Calculated properties

compound, symmetry, theory, enthalpy of formation [eV per atom]
Ba₉Bi₄H, I4/m, r2SCAN+rVV10, -0.9
K₃Ge₃N₅, P1̄, r2SCAN, -0.2
Tb₅SnTe₅, C2/m, r2SCAN+rVV10, -1.6
Sr₄Zr₃O₁₀, Fmm2, r2SCAN, -3.5